Simulation summary

At the a test of r2SCAN's magnetic order (no splitting calculated) level, tetragonal B2 Ba1 Cu2 O6 (space group No. 140) shows a HSE06-calculated average altermagnetic (AM) splitting of opposite-spin bands of 0.000 eV.

According to a study of an altermagnet's splitting in HSE06 (with r2SCAN's k-mesh correction), Sr2RuTcO6 (space group Cmcm) has a HSE06-calculated average altermagnetic (AM) splitting of opposite-spin bands of 0.015 eV.